Crystal, Space group, Case, Theory, Result
Lu₂Ba₂O₅, No. 123, at 4 GPa, r2SCAN meta-GGA, calculated smallest direct gap 2.497 eV
In₄BP₂As₃, No. 160, -, PET-OMat-S (machine-learned potential), shear modulus (Hill average) 26.99 GPa; Young's modulus (Hill average) 70.08 GPa; elastic constant C11 88.20 GPa; elastic constant C12 43.18 GPa; elastic constant C13 33.46 GPa; elastic constant C33 127.6 GPa